Simulation summary

Q: What does MACE-MPA-0 (machine-learned potential) give for S replacing N in Ge3N4 [I-43d, No. 220] (1 out of 16)?
A: The substitution energy is 1.55 eV.

Q: What does PBEsol give for the (11-20) surface of Cd2SeTe [P3m1] (6.6 Å film)?
A: The ionisation energy is 5.60 eV.

Task: estimate the PBE result for N replacing O in stishovite (SiO2) (1 out of 16) (remark: doubtful: it includes the strain energy of another functional's geometry).
Answer: substitution energy 4.24 eV

Task: estimate the r2SCAN result for the (11-20) surface of In2GaSb3 [P3m1] (4.5 Å film).
Answer: ionisation energy 5.01 eV